DFT results

| Crystal | System | Functional | Remark | Initial-state chemical shift of the O 1s binding energy from its mean in the defect-free film [eV] | O 1s binding energy shift in the initial-state approximation, relative to the same atom without the defect [eV] |
|---|---|---|---|---|---|
| amorphous InGaZnO4 of low density (5.53 g/cm³) | O atom (bonded to 4 In; 3.26 Å from the defect) at an O vacancy holding two H (charge +2; as one H on metal and a hydroxyl; the missing O was bonded to 2 In and 1 Zn; nearest metals In at 2.1 Å, In at 2.1 Å, Zn at 2.6 Å, Zn at 3.6 Å and Zn at 3.6 Å) | r2SCAN | not checked against measurements; a learned potential made the glass; without the cell's charged background, about 0.2 eV higher per unit of positive charge; with the core hole its sign may differ | 0.17 | 0.26 |